Computed values

Compound & Symmetry & Case & Functional & Remark & Result \\
\hline
orthorhombic CaLa3Se4 & #65 & - & DFT (r2SCAN) & without LO-TO splitting & top zone-centre optical mode 189 cm-1 \\
tetragonal RhNiCu3Al5 & #99 & - & TM & - & density of electronic states g(E) within roughly 0.2 eV on either side of the Fermi level 0.318 states/eV per atom \\
hexagonal AmBr3 & #176 & - & DFT-PBEsol & - & bulk modulus 31 GPa \\
chalcopyrite-type ZnSnSb2 & - & uniaxial [100] strain of -1.5% & DFT-PBEsol & - & strain energy per atom 0.912 meV per atom; applied uniaxial stress (σ > 0 for tension) -0.618 GPa \\
monoclinic Ca2ScAgS4 & #10 & - & HSE03 & - & theoretical Eg (direct) 1.928 eV \\
monoclinic PdAuAl2 & #12 & - & hybrid DFT (HSE06) & - & theoretical bandgap 0.0 eV \\
monoclinic BaHfSb2O8 & #12 & in the unit cell of BaHfAs2O8 & DFT-PBEsol & - & electron effective mass m* 0.46 m_0 \\
CsCdCO3H & P-6m2 & - & DFT (r2SCAN) & - & E_form -1.2 eV per atom \\